Calculated properties

| compound | space group | functional | bulk modulus [GPa] |
|---|---|---|---|
| Li$_{6}$Ac$_{2}$AsP$_{3}$ | Cm, No. 8 | PET-OMat-S (machine-learned potential) | 52 |
| Rh$_{2}$AgSn$_{4}$ | R-3m, No. 166 | PET-MAD-S 1.6 (machine-learned potential) | 92 |